Calculated properties

We ran DD-r2SCAN on a B_Hf center in m-HfO2 (N↑ − N↓ equivalent to 1 μB at q = 0 and 0 μB at q = -1) (remark: it has rearranged away from the named sites; such values missed their lab check) and found that its vertical transition energy for radiative electron capture, initial charge state 0 is 3.74 eV.